DFT results

With PET-MAD-S 1.6+D3(BJ) (machine-learned potential), we obtain for trigonal In4TeSe2S (P3m1) a Voigt–Reuss–Hill shear modulus of 15.03 GPa, a polycrystalline Young's modulus (Hill) of 38.34 GPa, an elastic stiffness coefficient c11 of 65.83 GPa, an elastic stiffness coefficient c12 of 22.33 GPa, an elastic stiffness coefficient c13 of 12.86 GPa and an elastic stiffness coefficient c33 of 39.23 GPa. With r2SCAN, we obtain for a two-dimensional crystal of zirconium tin selenide (ZrSnSe4) (+0.75% equibiaxial in-plane strain) an EA of 6.21 eV. Calculations on InAl3N4 (Cm) with r2SCAN yield a distance from nitrogen to the closest atom in its first coordination shell of 1.853 angstrom and a d_max from N to its first coordination shell of 2.122 angstrom. With PBE+D3(BJ), we obtain for hexagonal ordered In0.5Ga0.5S (P6_3mc) (at the lattice parameters of InGaSe2) a wavenumber of the lowest-lying optical phonon at the Brillouin zone centre (negative if imaginary) of 13.34 cm-1.